First-principles data

Task: estimate the HSE06 result for AgCo4Ni3 (P3m1) (remark: doubtful: the cell isn't fully relaxed).
Answer: formation energy per atom -0.01 eV per atom

Task: estimate the LDA result for TiTa2Mo5 (#139) (remark: doubtful: it includes the strain energy of another functional's geometry).
Answer: formation energy per atom -0.14 eV per atom

Task: estimate the SevenNet-l3i5 (machine-learned potential) result for AlSbO4 (Cmcm).
Answer: formation energy per atom -1.84 eV per atom

Task: estimate the r2SCAN result for CdWSe4 (P2/c) (remark: doubtful: it includes the strain energy of another functional's geometry).
Answer: formation energy per atom -0.30 eV per atom